First-principles data

r²SCAN gives Au₂TiSi [#63] a theoretical density of 11.99 g/cm3, an energy relative to the most stable decomposition products of 28 meV atom⁻¹, a cohesive energy of the solid of 4.42 eV atom⁻¹ and a density of states at the Fermi level of 0.44 per eV per atom.

r²SCAN predicts that Nb4Tc2O17 [P321] has a theoretical density of 3.90 g/cm3, an energy relative to the most stable decomposition products of -11 meV atom⁻¹ and a cohesive energy of the solid of 6.05 eV atom⁻¹.